Task: estimate the vdW-DF-C09 result for Hf2MoMn3 (space group R-3m).
Answer: density of states within about 0.2 eV of the Fermi level 0.834 states/eV per atom, spin polarisation near the Fermi level 27.42 % and largest spin moment on one atom 1.194 μB

Q: What does PBEsol give for HfTa2C (space group Cmmm) (+3% uniaxial strain parallel to [100])?
A: The density of states within about 0.2 eV of the Fermi level is 0.515 states/eV per atom, the mean Fermi velocity is 4.119 10⁵ m/s, the energy relative to the unstrained cell is 13.43 meV/atom and the uniaxial stress, positive in tension is 9.063 GPa.

Task: estimate the MVS result for LaPdIn2Si (space group I4mm).
Answer: density of states within about 0.2 eV of the Fermi level 0.271 states/eV per atom

Task: estimate the PBEsol result for K2Ag2CuPdS4 (space group Cm) (remark: doubtful: the cell's symmetry or starting geometry may have kept it from a lower structure).
Answer: density of states within about 0.2 eV of the Fermi level 0.303 states/eV per atom